crystal & symmetry & functional & remark & result & expt. \\
\hline
Eu2SiN3 & Cmce & r²SCAN+rVV10 & the magnetic order is undecided & net magnetic moment 2.17 μB per atom & - \\
LaI3 & I4/m & r2SCAN & - & density 4.11 g/cm³; energy above competing phases 30 meV/atom; cohesive energy 3.67 eV/atom & LaI3 (Cmcm): density = 5.63 g/cm³, cohesive energy = 3.67 eV per atom (heats of formation) \\